DFT results

Ta-doped InGaZnO4 (R3m, 25% of In sites substituted, 3.1×10²¹ cm⁻³), crystalline, Ga and Zn in distinct layers, ordered neutral dopants, lattice constants fixed at pristine r2SCAN values, SOC neglected by HSE06 on r²SCAN geometries (remark: not checked against measurements) → mean energy of the second-lowest minority-spin Ta d level in the conduction band (above the valence band edge) 6.19 eV, bottom of the second-lowest minority-spin Ta d level in the conduction band (above the valence band edge) 5.89 eV, top of the second-lowest minority-spin Ta d level in the conduction band (above the valence band edge) 6.56 eV, filling of the second-lowest minority-spin Ta d level in the conduction band 0.0 %, share on Ta of the second-lowest minority-spin Ta d level in the conduction band 54 %